First-principles data

The reaction Hf(MeCp)2Me(OMe) → Hf(MeCp)2(OMe)* + Me* (Hf(MeCp)2Me(OMe) = methoxo(methyl)bis(methylcyclopentadienyl)hafnium) on amorphous HfO2 with 6.7 F per nm² (1.19 nm² cell) was studied in HSE06-D3(BJ)//r²SCAN+rVV10 (remark: not checked against measurements; one patch of a glass that a learned potential made; the slab has a lower form), where its adsorbed-product state energy with respect to the isolated reactants (with annealing of the surface) equals -1.78 eV.